Relaxed structures from a DFT study of these cases:
- C on O's site with added H near the interface of amorphous HfO2 on amorphous InGaZnO4
- C on O's site near the interface of amorphous HfO2 on amorphous InGaZnO4

They can include metastable forms and reference structures, such as a clean host or a free molecule. Learned potentials proposed many of the starting structures, and made any amorphous part.

A periodic cell (CGa20HHf40In20O159Zn20, charge +5), relaxed in r2SCAN:
261
Lattice="11 0 0 0 11 0 0 0 26.3517" pbc="T T T"
O 7.675 1.082 0.047
O 5.907 8.407 0.109
In 1.827 9.371 0.057
O 5.033 0.075 0.381
Ga 0.844 4.468 0.621
In 9.341 2.226 0.745
O 3.356 8.022 0.722
O 10.307 5.9 0.864
Zn 5.184 1.984 0.961
O 0.091 8.384 1.118
O 4.234 4.977 1.604
Zn 6.869 7.571 1.64
O 7.186 5.509 1.711
In 4.646 9.517 1.692
O 7.298 9.886 1.662
O 1.641 5.583 1.845
In 9.404 9.636 1.805
In 1.947 1.114 1.934
O 1.001 2.977 1.958
O 2.247 10.087 2.058
Zn 7.228 0.711 2.202
O 6.646 2.566 2.215
Ga 8.979 5.619 2.197
Ga 0.436 6.924 2.29
O 3.772 2.013 2.365
O 9.373 3.733 2.435
In 3.407 6.731 2.449
O 8.696 7.601 2.375
O 9.297 0.764 2.501
Zn 2.951 3.837 2.508
Zn 5.782 4.423 2.558
O 5.323 7.708 2.848
O 1.692 7.749 3.334
Zn 7.891 3.144 3.505
O 10.357 5.965 3.591
C 4.998 10.477 3.645
In 0.229 3.941 3.733
Ga 1.335 9.534 3.668
O 10.335 9.418 3.799
O 5.861 0.394 3.873
O 1.195 0.506 3.988
Zn 4.569 2.035 4.173
O 5.195 3.835 4.325
O 2.214 4.008 4.328
H 7.23 9.678 4.421
In 10.077 0.547 4.512
In 9.255 7.643 4.53
O 4.332 9.989 4.612
O 7.609 6.365 4.732
O 3.656 6.68 4.686
In 5.738 7.407 4.868
O 10.539 2.595 5.16
O 7.361 9.063 5.164
O 7.86 3.57 5.299
O 8.13 0.657 5.502
In 3.768 4.763 5.508
O 1.869 9.316 5.484
O 3.853 1.332 5.889
Ga 2.882 7.833 5.918
In 1.804 0.571 6.065
Ga 7.282 5.14 6.073
Ga 7.753 2.175 6.439
O 5.598 5.787 6.382
O 10.81 10.747 6.411
O 9.919 7.539 6.514
O 4.623 8.417 6.539
Ga 4.47 10.389 6.533
Ga 7.558 10.294 6.604
Ga 10.696 3.079 6.929
Zn 0.412 8.759 6.853
Zn 4.345 2.559 7.33
O 1.892 7.224 7.309
O 0.154 4.77 7.389
O 3.351 4.248 7.467
O 5.998 10.761 7.465
O 0.945 1.862 7.621
O 6.35 2.571 7.574
O 8.362 5.007 7.584
Ga 9.868 6.087 7.628
O 2.997 10.618 7.61
O 9.17 2.267 7.708
Zn 5.274 7.089 7.849
Zn 1.89 5.444 8.062
O 8.601 10.078 8.062
In 10.283 0.365 8.355
O 7.024 7.127 8.683
O 0.617 9.429 8.786
In 7.778 3.488 9.026
Zn 5.819 1.02 9.058
Zn 1.971 2.078 9.169
Ga 2.438 9.854 9.173
O 3.968 2.506 9.323
O 4.473 6.206 9.343
O 10.226 6.701 9.383
In 7.941 8.726 9.43
Ga 4.202 4.356 9.721
O 3.725 8.733 9.862
O 2.305 5.291 10.072
Ga 0.025 8.285 10.129
O 2.168 0.29 10.247
O 7.226 1.764 10.156
O 6.138 4.343 10.2
O 10.084 0.833 10.333
Ga 3.144 7.022 10.541
O 9.04 3.913 10.632
In 6.317 6.486 10.62
O 5.039 0.345 10.707
Ga 9.665 5.637 10.831
O 9.457 8.994 10.804
O 1.488 2.58 10.948
O 6.502 8.737 10.955
O 1.502 7.853 11.119
Ga 4.87 9.591 11.114
In 8.327 0.505 11.357
In 3.519 1.589 11.403
Zn 0.648 0.535 11.485
Ga 1.725 4.265 11.587
O 8.219 6.451 11.6
O 3.758 3.871 11.691
Zn 6.777 3.222 11.758
O 0.037 5.083 11.922
O 4.53 6.693 11.898
In 9.829 3.138 12.479
O 0.416 9.923 12.6
O 7.961 2.072 12.835
In 8.749 8.408 12.761
O 4.284 9.369 12.808
Ga 4.46 5.127 12.859
Ga 1.151 8.29 13.029
O 10.967 1.567 13.141
O 8.128 10.44 13.082
O 6.192 4.473 13.16
O 2.958 0.995 13.296
O 10.508 7.397 13.386
O 1.542 3.924 13.481
O 2.055 6.664 13.518
Zn 5.559 8.187 13.538
Zn 7.767 5.717 13.663
O 7.256 7.555 13.839
O 9.429 4.561 13.957
Zn 10.558 10.763 14.035
Hf 0.311 5.599 14.122
Zn 3.332 10.254 14.226
Hf 1.659 2.111 14.375
Hf 7.64 0.907 14.698
O 4.194 5.39 14.659
O 1.897 8.833 14.8
O 5.854 2.231 15.084
Hf 2.994 7.037 15.332
O 4.715 8.082 15.301
Hf 5.658 4.194 15.386
O 9.269 10.958 15.416
O 0.925 0.319 15.55
O 7.319 5.193 15.62
O 8.669 2.379 15.716
O 3.094 2.631 15.762
O 0.362 2.869 15.778
O 6.368 10.795 15.77
O 1.676 5.49 15.893
O 10.237 5.989 15.851
O 3.79 10.573 16.078
Hf 9.116 4.328 16.186
Hf 4.64 1.283 16.481
Hf 10.284 1.296 16.666
Hf 5.695 9.111 16.748
Hf 1.144 9.615 16.741
O 7.364 8.045 16.973
O 2.266 7.772 17.148
O 10.672 8.191 17.152
Hf 1.811 3.413 17.33
O 5.369 4.335 17.331
Hf 0.522 6.35 17.45
O 10.8 4.257 17.631
O 10.441 10.572 17.828
O 4.931 7.392 17.892
O 5.843 1.49 18.046
O 8.229 4.681 17.964
Hf 6.639 6.163 18.136
Hf 8.919 8.746 18.139
O 3.43 2.324 18.227
O 2.239 10.204 18.246
O 1 1.829 18.253
O 9.301 1.985 18.305
O 2.029 5.142 18.565
O 5.051 9.892 18.575
O 7.891 10.404 18.597
Hf 3.452 8.467 18.967
Hf 5.156 3.246 19.112
O 8.006 7.205 19.228
Hf 9.703 3.822 19.311
O 10.501 6.088 19.319
Hf 2.454 0.841 19.528
Hf 9.541 0.431 19.617
Hf 6.222 0.239 19.738
O 5.777 5.319 19.738
O 1.58 7.765 19.702
O 9.886 8.845 20.005
O 6.761 2.573 20.157
O 4.462 1.277 20.327
Hf 1.287 5.741 20.369
O 0.414 0.168 20.535
O 8.566 4.842 20.609
O 2.869 9.94 20.561
O 9.613 2.204 20.746
O 4.038 3.863 20.713
O 0.36 3.989 20.679
O 4.184 7.618 20.665
O 7.993 0.21 20.933
Hf 9.172 6.786 20.908
Hf 0.712 9.122 21.014
O 2.15 1.976 21.244
O 5.869 9.95 21.438
Hf 4.561 5.719 21.503
Hf 7.353 3.649 21.716
Hf 0.283 2.219 21.83
O 0.082 7.021 21.774
O 7.779 7.885 21.906
O 2.462 5.941 21.996
Hf 4.05 9.28 22.135
Hf 3.983 2.314 22.187
O 6.338 5.307 22.389
Hf 7.77 9.871 22.419
O 1.993 8.685 22.605
O 9.918 9.602 22.599
O 3.883 0.215 22.819
O 5.999 2.443 22.823
O 8.823 5.764 22.929
O 4.028 4.284 23.113
O 8.534 2.988 23.207
O 4.937 7.537 23.185
Hf 1.447 6.956 23.433
O 0.495 0.859 23.476
O 0.254 3.431 23.483
Hf 7.14 6.847 23.546
O 8.392 0.231 23.997
O 7.111 8.845 24.146
O 3.083 2.189 24.169
Hf 9.615 4.441 24.257
Hf 10.258 10.503 24.364
O 5.981 0.289 24.469
Hf 7.14 2.017 24.505
O 10.951 6.113 24.593
Hf 3.99 0.402 24.828
O 2.868 6.33 24.819
O 3.559 9.406 24.79
O 0.471 8.728 24.878
Hf 1.087 2.137 25.013
Hf 3.952 4.287 25.018
O 5.526 5.792 25.193
Hf 4.421 7.57 25.21
O 8.28 6.519 25.325
O 5.378 2.884 25.599
O 8.143 3.628 25.584
Hf 10.023 7.43 25.823
Hf 7.048 10.107 25.808
O 10.654 3.491 25.948
O 2.201 3.759 25.925
O 10.654 0.89 25.97
O 9.089 9.373 25.957
O 2.234 0.583 26.106
Zn 7.009 5.057 26.181

A periodic cell (CGa20HHf40In20O159Zn20, charge +5), relaxed in r2SCAN:
261
Lattice="11 0 0 0 11 0 0 0 26.3517" pbc="T T T"
O 7.732 1.105 0.023
O 5.943 8.422 0.084
In 1.8 9.387 0.122
O 5.046 0.107 0.365
Ga 0.861 4.496 0.62
In 9.387 2.258 0.738
O 3.393 8.11 0.67
Zn 5.162 2.027 0.943
O 10.296 5.916 0.896
O 0.085 8.397 1.151
O 4.234 5.005 1.565
Zn 6.868 7.551 1.597
O 7.292 9.926 1.604
O 7.195 5.522 1.668
In 4.731 9.558 1.7
O 1.653 5.618 1.837
In 9.376 9.631 1.828
In 1.945 1.138 1.927
O 0.985 2.991 1.957
Zn 7.231 0.764 2.074
O 2.267 10.12 2.093
O 6.646 2.608 2.171
Ga 8.958 5.649 2.256
Ga 0.43 6.934 2.33
O 3.764 2.038 2.352
O 9.371 3.755 2.448
In 3.424 6.775 2.403
O 8.668 7.628 2.391
O 9.275 0.788 2.522
Zn 2.96 3.88 2.513
Zn 5.793 4.457 2.527
O 5.329 7.729 2.81
O 1.724 7.77 3.324
Zn 7.909 3.124 3.488
O 10.36 5.994 3.618
In 0.213 3.954 3.739
Ga 1.34 9.545 3.673
C 5.11 10.506 3.675
O 10.35 9.426 3.794
O 5.946 0.471 3.89
O 1.209 0.538 4.003
Zn 4.513 2.061 4.176
O 5.13 3.865 4.262
O 2.191 4.02 4.325
In 10.106 0.535 4.478
O 7.626 6.134 4.54
In 9.128 7.667 4.562
O 4.483 9.989 4.642
O 3.7 6.711 4.654
H 7.221 0.423 4.837
In 5.808 7.418 4.835
O 10.432 2.6 5.139
O 7.653 3.353 5.302
O 7.388 8.78 5.304
O 7.973 0.502 5.5
In 3.761 4.801 5.487
O 1.904 9.341 5.484
O 3.838 1.325 5.884
Ga 2.898 7.826 5.899
Ga 7.257 5.033 5.968
In 1.794 0.555 6.082
O 5.632 5.792 6.34
O 10.758 10.731 6.381
Ga 7.61 2.049 6.535
O 9.905 7.497 6.509
O 4.592 8.402 6.587
Ga 4.47 10.348 6.574
Ga 7.512 9.945 6.652
Zn 0.411 8.702 6.823
Ga 10.596 3.04 6.92
O 1.846 7.184 7.231
Zn 4.223 2.539 7.37
O 3.325 4.274 7.426
O 0.093 4.71 7.428
O 6.03 10.73 7.443
O 8.335 4.917 7.499
O 0.874 1.841 7.609
Ga 9.813 6.047 7.611
O 3.001 10.653 7.638
O 9.082 2.163 7.685
O 6.241 2.511 7.659
Zn 5.312 7.045 7.831
Zn 1.844 5.423 8.032
O 8.579 10.023 8.104
In 10.259 0.303 8.353
O 7.043 7.057 8.712
O 0.614 9.408 8.757
In 7.716 3.499 9.037
Zn 5.842 0.962 9.052
Zn 1.823 2.134 9.195
Ga 2.418 9.887 9.192
O 3.825 2.564 9.345
O 4.45 6.219 9.335
O 10.167 6.704 9.362
In 7.982 8.635 9.481
Ga 4.143 4.384 9.744
O 3.689 8.754 9.883
O 2.268 5.311 10.06
Ga 0.023 8.265 10.107
O 2.083 0.323 10.242
O 7.194 1.77 10.181
O 6.086 4.338 10.219
O 10.058 0.816 10.32
Ga 3.121 7.034 10.535
O 4.958 0.351 10.649
O 9.015 3.921 10.616
In 6.276 6.482 10.65
Ga 9.631 5.646 10.827
O 9.484 8.983 10.83
O 6.485 8.738 10.941
O 1.391 2.619 10.976
O 1.481 7.861 11.12
Ga 4.865 9.602 11.11
In 8.316 0.521 11.367
In 3.456 1.616 11.37
Zn 0.597 0.529 11.517
Ga 1.688 4.3 11.604
O 8.195 6.47 11.605
O 3.698 3.91 11.72
Zn 6.731 3.222 11.779
O 0.004 5.12 11.923
O 4.494 6.712 11.896
In 9.81 3.16 12.481
O 0.376 9.924 12.631
O 7.924 2.082 12.849
In 8.757 8.416 12.782
O 4.332 9.431 12.827
Ga 4.43 5.159 12.881
Ga 1.135 8.293 13.032
O 8.084 10.441 13.076
O 10.89 1.557 13.152
O 6.17 4.501 13.16
O 2.888 1.026 13.259
O 10.499 7.41 13.418
O 1.469 3.922 13.498
O 2.056 6.66 13.498
Zn 5.6 8.283 13.596
Zn 7.759 5.727 13.692
O 7.264 7.57 13.864
O 9.424 4.569 13.971
Zn 10.467 10.75 14.045
Hf 0.302 5.622 14.143
Zn 3.317 10.298 14.2
Hf 1.598 2.109 14.387
Hf 7.553 0.919 14.697
O 4.211 5.424 14.686
O 1.912 8.835 14.77
O 5.787 2.239 15.084
Hf 3.012 7.07 15.317
O 4.73 8.143 15.345
Hf 5.667 4.205 15.404
O 9.16 10.929 15.428
O 0.84 0.333 15.523
O 7.343 5.176 15.632
O 8.595 2.366 15.711
O 6.215 10.796 15.736
O 3.025 2.636 15.766
O 0.275 2.871 15.797
O 1.679 5.544 15.878
O 10.234 5.997 15.879
O 3.517 10.666 16.08
Hf 9.155 4.303 16.195
Hf 4.577 1.267 16.49
Hf 10.207 1.261 16.635
Hf 1.259 9.672 16.722
Hf 5.798 9.063 16.803
O 7.463 8.038 16.95
O 2.352 7.803 17.149
O 10.765 8.234 17.133
O 5.383 4.344 17.345
Hf 1.793 3.401 17.354
Hf 0.566 6.38 17.453
O 10.839 4.289 17.645
O 10.457 10.587 17.826
O 5.028 7.405 17.933
O 5.836 1.487 18.027
O 8.268 4.669 17.969
Hf 9.002 8.764 18.131
O 3.438 2.321 18.221
Hf 6.704 6.14 18.171
O 1.007 1.848 18.318
O 9.314 2.004 18.294
O 2.241 10.209 18.319
O 2.067 5.146 18.558
O 5.067 9.919 18.555
O 7.914 10.398 18.573
Hf 3.501 8.484 18.994
Hf 5.167 3.24 19.111
O 8.069 7.216 19.221
Hf 9.752 3.831 19.313
O 10.551 6.109 19.324
Hf 9.586 0.445 19.613
Hf 2.477 0.855 19.562
Hf 6.252 0.264 19.73
O 1.631 7.766 19.704
O 5.843 5.304 19.761
O 9.938 8.869 20.002
O 6.785 2.547 20.133
O 4.486 1.301 20.322
Hf 1.341 5.746 20.37
O 0.442 0.185 20.562
O 8.608 4.849 20.603
O 2.907 9.945 20.6
O 9.64 2.217 20.738
O 4.065 3.884 20.716
O 0.392 4.006 20.693
O 4.224 7.628 20.679
O 8.034 0.209 20.915
Hf 9.225 6.792 20.908
Hf 0.768 9.129 21.013
O 2.177 2.001 21.266
O 5.898 9.97 21.442
Hf 4.613 5.743 21.53
Hf 7.394 3.633 21.685
Hf 0.308 2.229 21.836
O 0.131 7.033 21.773
O 7.819 7.892 21.888
O 2.503 5.948 22.007
Hf 4.016 2.345 22.193
Hf 4.088 9.3 22.192
O 6.403 5.285 22.39
Hf 7.805 9.873 22.403
O 2.019 8.692 22.618
O 9.957 9.597 22.616
O 3.92 0.273 22.788
O 6.04 2.457 22.807
O 8.891 5.79 22.915
O 4.072 4.302 23.13
O 5.002 7.465 23.143
O 8.58 2.998 23.187
Hf 1.482 6.961 23.438
O 0.516 0.873 23.484
O 0.302 3.443 23.489
Hf 7.181 6.846 23.523
O 8.422 0.228 23.994
O 7.113 8.852 24.119
O 3.117 2.205 24.186
Hf 9.656 4.457 24.241
Hf 10.291 10.505 24.368
O 6.016 0.33 24.463
Hf 7.177 2.043 24.491
O 10.995 6.12 24.617
O 3.737 9.399 24.584
Hf 4.023 0.402 24.802
O 2.909 6.349 24.826
O 0.512 8.74 24.905
Hf 1.125 2.151 25.012
Hf 3.983 4.316 25.036
O 5.566 5.806 25.188
Hf 4.478 7.586 25.179
O 8.314 6.529 25.305
O 5.43 2.93 25.596
O 8.193 3.64 25.562
Hf 10.047 7.429 25.838
Hf 7.085 10.12 25.771
O 10.689 3.513 25.939
O 2.233 3.764 25.948
O 9.115 9.376 25.95
O 10.704 0.905 25.996
O 2.269 0.531 26.079
Zn 7.044 5.049 26.155

A periodic cell (CGa20HHf40In20O159Zn20, charge +5), relaxed in r2SCAN:
261
Lattice="11 0 0 0 11 0 0 0 26.3517" pbc="T T T"
O 5.984 8.467 0.149
In 1.843 9.331 0.086
O 7.662 0.975 0.154
O 5.073 0.005 0.476
Ga 0.804 4.501 0.605
O 3.401 8.003 0.731
In 9.351 2.21 0.772
O 10.27 5.856 0.874
Zn 5.167 1.953 0.964
O 0.119 8.356 1.153
O 4.219 4.939 1.402
O 7.207 5.46 1.647
Zn 6.867 7.44 1.553
O 1.661 5.658 1.739
In 4.628 9.493 1.809
In 1.913 1.114 1.937
O 0.969 3.003 1.937
In 9.434 9.614 1.872
O 2.338 10.081 2.05
Zn 7.26 0.778 2.234
O 6.601 2.547 2.239
O 3.731 2.033 2.304
Ga 8.967 5.61 2.263
O 8.671 7.605 2.315
O 7.164 9.88 2.346
Zn 2.927 3.865 2.429
Zn 5.752 4.447 2.445
In 3.437 6.666 2.437
Ga 0.474 6.933 2.353
O 9.331 0.718 2.481
O 9.332 3.709 2.477
O 5.352 7.646 2.764
H 7.148 9.614 3.288
O 1.758 7.749 3.376
Zn 7.837 3.171 3.539
O 10.375 5.98 3.581
In 0.206 3.925 3.748
Ga 1.402 9.547 3.68
O 10.387 9.375 3.809
O 1.194 0.51 3.931
O 4.437 9.815 3.95
Zn 4.505 2.157 4.115
O 5.14 3.962 4.183
O 2.183 4.213 4.211
O 5.716 0.589 4.31
In 10.107 0.51 4.535
O 7.691 6.077 4.511
O 3.751 6.615 4.631
In 9.17 7.63 4.551
C 4.996 10.635 4.74
In 5.841 7.315 4.801
O 10.496 2.588 5.161
O 7.398 8.775 5.157
O 7.666 3.335 5.351
O 8.195 0.474 5.529
In 3.749 4.692 5.522
O 2.052 9.395 5.451
O 3.504 1.924 5.787
Ga 2.91 7.787 5.792
Ga 7.329 5.016 5.988
In 1.909 0.606 6.061
O 5.691 5.733 6.33
O 10.956 10.724 6.375
Ga 7.66 1.93 6.477
O 9.968 7.485 6.47
O 4.633 8.28 6.512
Ga 7.681 9.982 6.5
Ga 4.686 10.139 6.689
Zn 0.459 8.735 6.81
Ga 10.621 3.049 6.944
O 1.855 7.214 7.152
Zn 4.242 2.519 7.435
O 0.14 4.729 7.398
O 8.384 4.937 7.52
O 0.888 1.853 7.646
O 6.265 2.332 7.634
O 3.437 4.404 7.552
Ga 9.86 6.071 7.614
O 3.225 10.762 7.628
O 9.108 2.185 7.703
O 6.239 10.41 7.672
Zn 5.388 6.978 7.807
O 8.833 9.872 7.926
Zn 1.852 5.494 8.033
In 10.326 0.316 8.319
O 7.104 7.099 8.711
O 0.713 9.439 8.751
In 7.756 3.455 8.998
Zn 5.931 0.887 9.059
Ga 2.498 9.974 9.148
Zn 1.812 2.198 9.224
O 3.812 2.598 9.363
O 4.503 6.299 9.364
O 10.282 6.688 9.351
In 7.858 8.837 9.368
Ga 4.149 4.444 9.623
O 3.714 8.808 9.882
O 6.11 4.34 10.149
O 2.305 5.366 10.058
Ga 0.031 8.311 10.079
O 2.134 0.377 10.233
O 7.245 1.76 10.196
O 10.108 0.804 10.301
Ga 3.152 7.091 10.545
O 9.053 3.924 10.584
In 6.338 6.494 10.617
O 4.999 0.386 10.667
Ga 9.668 5.655 10.786
O 9.438 8.976 10.752
O 1.372 2.658 11.005
O 6.509 8.783 10.952
O 1.486 7.882 11.12
Ga 4.877 9.641 11.127
In 8.391 0.526 11.382
In 3.498 1.666 11.366
Zn 0.644 0.536 11.503
Ga 1.728 4.342 11.598
O 8.225 6.429 11.609
Zn 6.771 3.219 11.732
O 3.704 3.93 11.709
O 0.024 5.136 11.921
O 4.551 6.744 11.916
In 9.865 3.171 12.438
O 0.4 9.939 12.614
In 8.734 8.406 12.708
O 7.98 2.099 12.843
Ga 4.465 5.157 12.847
O 4.31 9.42 12.823
Ga 1.134 8.302 13.015
O 6.188 4.472 13.142
O 8.158 10.45 13.093
O 10.928 1.565 13.16
O 2.932 1.033 13.262
O 10.492 7.428 13.406
O 1.489 3.946 13.502
O 2.051 6.676 13.505
Zn 5.547 8.18 13.525
Zn 7.772 5.72 13.643
O 7.253 7.561 13.818
O 9.434 4.561 13.96
Zn 10.507 10.755 14.038
Hf 0.288 5.631 14.12
Zn 3.313 10.293 14.208
Hf 1.628 2.128 14.358
Hf 7.628 0.926 14.691
O 4.198 5.407 14.656
O 1.898 8.842 14.796
O 5.84 2.241 15.08
Hf 2.992 7.05 15.316
O 4.719 8.091 15.304
Hf 5.658 4.207 15.375
O 9.234 10.954 15.441
O 0.899 0.319 15.554
O 7.321 5.199 15.613
O 8.652 2.381 15.725
O 3.067 2.622 15.769
O 0.346 2.861 15.8
O 6.339 10.816 15.773
O 1.67 5.518 15.89
O 10.226 6.004 15.864
O 3.748 10.591 16.075
Hf 9.118 4.331 16.175
Hf 4.63 1.287 16.476
Hf 10.263 1.286 16.658
Hf 5.7 9.116 16.742
Hf 1.166 9.627 16.734
O 7.371 8.062 16.971
O 2.285 7.785 17.152
O 10.689 8.207 17.157
Hf 1.8 3.404 17.335
O 5.374 4.336 17.329
Hf 0.529 6.36 17.443
O 10.805 4.271 17.633
O 10.436 10.578 17.846
O 4.943 7.4 17.903
O 8.231 4.684 17.961
O 5.83 1.495 18.055
Hf 6.638 6.164 18.137
Hf 8.928 8.758 18.135
O 3.425 2.331 18.243
O 0.997 1.838 18.292
O 9.299 1.994 18.308
O 2.24 10.211 18.265
O 2.034 5.142 18.568
O 5.047 9.898 18.577
O 7.892 10.409 18.61
Hf 3.455 8.468 18.964
Hf 5.149 3.253 19.114
O 8.015 7.208 19.22
Hf 9.704 3.829 19.299
O 10.508 6.09 19.325
Hf 2.453 0.847 19.54
Hf 9.54 0.443 19.617
Hf 6.214 0.246 19.737
O 5.767 5.322 19.739
O 1.583 7.764 19.712
O 9.887 8.841 20.021
O 6.75 2.569 20.166
O 4.456 1.273 20.35
Hf 1.292 5.736 20.365
O 0.403 0.175 20.559
O 8.561 4.843 20.602
O 2.856 9.931 20.581
O 4.043 3.858 20.741
O 0.361 3.986 20.68
O 4.177 7.61 20.674
O 9.594 2.22 20.755
O 7.991 0.217 20.943
Hf 9.181 6.783 20.894
Hf 0.722 9.118 21.02
O 2.151 1.974 21.27
O 5.866 9.946 21.445
Hf 4.56 5.713 21.52
Hf 7.379 3.632 21.714
Hf 0.276 2.218 21.826
O 0.082 7.02 21.785
O 7.781 7.867 21.901
O 2.458 5.921 22.009
Hf 4.055 9.265 22.133
Hf 3.979 2.318 22.21
O 6.345 5.286 22.388
Hf 7.793 9.851 22.392
O 1.984 8.676 22.636
O 9.904 9.612 22.626
O 3.863 0.2 22.849
O 6.012 2.435 22.842
O 8.825 5.736 22.932
O 8.537 2.963 23.225
O 4.041 4.281 23.163
O 4.933 7.53 23.191
Hf 1.448 6.936 23.435
O 0.459 0.857 23.488
O 0.255 3.435 23.48
Hf 7.138 6.821 23.536
O 8.343 0.193 24.055
O 7.09 8.841 24.118
O 3.068 2.175 24.185
Hf 9.624 4.425 24.261
Hf 10.254 10.509 24.396
O 5.932 0.309 24.496
Hf 7.123 2.017 24.511
O 10.949 6.119 24.625
Hf 3.948 0.389 24.845
O 2.887 6.35 24.83
O 3.557 9.393 24.82
O 0.409 8.763 24.936
Hf 1.079 2.141 25.021
Hf 3.95 4.302 25.078
O 5.559 5.814 25.184
Hf 4.439 7.57 25.238
O 8.272 6.514 25.316
O 5.383 2.87 25.611
O 8.146 3.562 25.601
Hf 7.008 10.105 25.721
O 10.637 3.475 25.941
O 2.164 3.778 25.9
Hf 10.004 7.405 25.885
O 10.638 0.887 25.98
O 2.213 0.576 26.114
Zn 7.028 5.015 26.136
O 8.996 9.364 26.106
